DFT results

Calculations on P_i in zincblende Ge0.5Si0.5 (ordered model, charge +1, no free-carrier scattering) with HSE06 (partly with r²SCAN force constants) + T-matrix and Boltzmann transport (remark: the same calculation in r2SCAN missed its lab check on dopants that give free carriers; from a small supercell, whose images affect the defect strongly; the real, disordered material conducts heat much less well; rough, as an atom is too loosely held to be harmonic) yield a lattice contribution to the thermal conductivity at 300 K with 1 × 10¹⁷ defects per cm³ of 132 W/m·K, a 300 K lattice thermal conductivity at a defect density of 1E18 cm-3 of 130 W/m·K, a κ_L at 300 K with 1 × 10¹⁹ defects/cm³ of 111 W/m·K, a κ_L at 300 K with 1 × 10²⁰ defects/cm³ of 59.9 W/m·K and a lattice thermal conductivity κ_L (300 K, 1e21 defects/cm³) of 20.9 W/m·K.
With ωB97M-V//ωB97X-D3(BJ), we obtain for the gas-phase dissociation InMe2(dmae)⁺ → InMe(dmae)⁺ + CH3 (dmae: 2-dimethylaminoethoxo) (remark: not checked against measurements) a dissociation energy (T = 0 K) of 0.48 eV.
Calculations on interstitial oxygen in amorphous gallium zinc oxide (Ga:Zn = 1:5) (at a site where it rests at charge 0 as a peroxide ion, with O bonded to Zn at 2.03 Å, Zn at 2.04 Å, and O bonded to Zn at 1.90 Å, Zn at 2.16 Å) with HSE06 (relaxed in HSE06) (remark: a learned potential made the glass; not checked against measurements, and a related check on crystals missed; the RPA puts such levels lower in energy; one site in one model) yield a (0/2-) level's depth below the conduction band minimum of 1.39 eV.
With CCSD(T) with measured sublimation enthalpies, we obtain for the reaction IrCl(CO)3(g) + Al(CH3)3(g) + 1/2 H2(g) → Ir(s) + Al(CH3)2Cl(g) + 3 CO(g) + CH4(g) a ΔH_rxn(298 K) of -0.51 eV.
Calculations on an isolated pair of neutral Ni and Te atoms (lowest electronic state found, spin-unrestricted) with scalar-relativistic r²SCAN yield a N_α − N_β at R = 0.3 Å of 2, a N_α − N_β at R = 0.4 Å of 2, a N_α − N_β at R = 0.45 Å of 0.00, a N_α − N_β at R = 0.5 Å of 0.00, a N_α − N_β at R = 0.6 Å of 0.00 and a N_α − N_β at R = 0.7 Å of 0.00.
Calculations on a Zn atom (bonded to 4 O; 2.49 Å from the defect) at interstitial H (charge +1; as a hydroxyl; nearest metals Zn at 2.5 Å, Zn at 2.5 Å, In at 2.8 Å, In at 2.9 Å and In at 3.1 Å) in amorphous InZnO_x (In/Zn = 1/1) with LAK on r²SCAN geometries (remark: such values missed their lab check; a learned potential made the glass) yield a ⁶⁷Zn quadrupole coupling C_Q (eQV_zz/h) of 20.7 MHz.
With r²SCAN with half a core hole, we obtain for an O atom (neighbours Zn at 1.99 Å (which has 4 O), Zn at 2.04 Å (5 O), Zn at 2.05 Å (5 O), In at 2.14 Å (5 O); 3.56 Å from the defect) at an O vacancy (charge 0; the missing O was bonded to 2 In and 2 Zn; nearest metals In at 1.7 Å, Zn at 2.3 Å, In at 2.5 Å, Zn at 2.6 Å and Zn at 3.1 Å) in amorphous In-Zn oxide (In:Zn = 1:3) (remark: such values missed their lab check; a learned potential made the glass; it may ionize in a larger cell; includes a lasting rearrangement of the glass) an oxygen K-edge absorption threshold shift ΔE relative to the same atom in the absence of the defect of -0.46 eV and an O K-edge NEXAFS centroid shift referenced to the same atom without the defect of 0.13 eV.
With r²SCAN with semicore states, we obtain for a Zn atom (bonded to 5 O at 1.99 to 2.17 Å) in amorphous phase of In-Ga-Zn-O with 1:4:1 cation stoichiometry (defect-free, quenched sample 1) (remark: such values missed their lab check; a learned potential made the glass) a ⁶⁷Zn quadrupole coupling C_Q (eQV_zz/h) of 9.6 MHz.
Calculations on the initial uptake of tricarbonyl(trimethylenemethane)ruthenium after the inhibitor (dimethylamino)trimethylsilane (100 Pa; a layer with a one-molecule gap in each cell wherever it stays) on bare Ru(0001) versus amorphous Si3N4 with 4.3 F and 4.3 NH per nm² (precursor at 10 Pa) with transition-state theory on r²SCAN+rVV10 (no better than guessing on published processes) (remark: this method missed its lab check on sticking probabilities; first steps on ideal surfaces, not a film's selectivity; one patch of a glass that a learned potential made; the slab has a lower form; this approach missed its lab check on selectivity; uptake on Ru(0001) may be too high; uptake on fluorinated Si3N4 may be too low) yield a log10 of the uptake rate on Ru(0001) over that on fluorinated Si3N4 (150 °C) of 15.0.
Calculations on a surface Rh atom (bonded to H and 9 Rh; level with the adsorbate-free surface's top heavy atom; one of 6 alike) beside reacted SiH3Cl (split into ClSi (on Rh) and 3 × H (on Rh)) on uncovered (111) face of rhodium (coverage 1.01 per nm²) with r²SCAN ΔSCF on r²SCAN+rVV10 geometries (remark: its lab check passed, but had no case like this; other products may be lower) yield a Rh 3d5/2 core-level binding energy relative to E_F (calibrated against one experimental peak) of 306.83 eV, a Rh 3d5/2 chemical shift referenced to the substrate's own Rh 3d5/2 line of -0.39 eV, a Rh 3d5/2 XPS shift due to initial-state effects, measured from the substrate's own peak of -0.43 eV and a core-hole screening contribution to the Rh 3d5/2 BE shift relative to the substrate signal of 0.04 eV.
With r²SCAN-D4//ωB97X-D3(BJ), we obtain for the electron-attachment-induced cleavage of vapor-phase TiCl(OH)3 into neutral Ti(OH)3 and the atomic chlorine anion (remark: not checked against measurements) a thermochemical reaction threshold ΔE(0 K) of 0.93 eV.
With ωB97M(2) with measured sublimation enthalpies and rev-vdW-DF2's formation energy of the solid, we obtain for the reaction TaF5(g) + 13/4 SiH3CH3(g) → TaSi2(s) + 5/4 SiF4(g) + 13/4 H2(g) + 13/4 CH4(g) (remark: the same calculation in ωB97M-V missed its lab check) a ΔH_rxn(298 K) of -3.83 eV.
Calculations on a Ga atom (with a share of the trapped electrons; neighbours O at 1.89, 1.90 and 1.95 Å; nearest metal In at 2.62 Å; 3.42 Å from the defect) at interstitial H (charge -1; as a hydroxyl; nearest metals Ga at 2.3 Å, Ga at 2.6 Å, Ga at 2.7 Å, In at 2.8 Å and Ga at 3.1 Å) in amorphous In-Ga oxide (In:Ga = 1:2) with LAK ΔSCF on r²SCAN geometries (remark: not checked against measurements; a learned potential made the glass; metals trap two of the electrons, and in HSE06 such forms are almost never as stable as charge +1; includes a lasting rearrangement of the glass; without the cell's charged background, about 0.2 eV higher per unit of positive charge) yield an E_B(Ga 2p) − ⟨E_B(Ga 2p, defect-free film)⟩ of -0.66 eV.
With RPBE ΔSCF on r²SCAN+rVV10 geometries, we obtain for a C atom (bonded to 3 H and N; one of 8 alike) of intact adsorbed Hf(NMe2)4 on uncovered (110) face of tungsten (coverage 0.88 per nm²) (remark: not checked against measurements; at best metastable, as a reacted form is lower; the hole is probably overscreened in this small cell; a charge-transfer final state, so the main line may lie higher) a C 1s core-level shift relative to C bonded to 3 H and N in gas-phase Hf(NMe2)4 (adsorbate-free surface's work function added) of 0.17 eV.
With DFT (r2SCAN), we obtain for an O atom (bonded to 3 Ga; 3.06 Å from the defect) at interstitial H (charge -1; as H on metal; nearest metals Ga at 1.7 Å, In at 2.0 Å, Ga at 3.1 Å, Ga at 3.2 Å and Ga at 3.2 Å) in amorphous InGaO_x (In/Ga = 1/5) (remark: not checked against measurements; a learned potential made the glass; usually not the lowest form at this charge; includes a lasting rearrangement of the glass; without the cell's charged background, about 0.2 eV higher per unit of positive charge; with the core hole its sign may differ) an initial-state O 1s core-level binding energy shift relative to the O average in the defect-free film of -0.19 eV and an O 1s binding energy shift without final-state effects, relative to the same atom in the absence of the defect of 0.04 eV.
Calculations on N_O in ordered Hf0.5Zr0.5O2 [No. 2] (an ordered alloy, on the 2i site with 1 Hf + 2 Zr + 1 O neighbours at a mean 2.20 Å) with r²SCAN with HSE06 band edges (remark: an unsure finite-size correction; the host's gap may be too narrow; this method missed its lab check) yield a (5+/4+) level relative to the valence band maximum of 0.63 eV, a (5+/4+) level's depth below the conduction band minimum of 4.75 eV, a (4+/2+) level relative to the valence band maximum of 1.21 eV and a (4+/2+) level's depth below the conduction band minimum of 4.17 eV.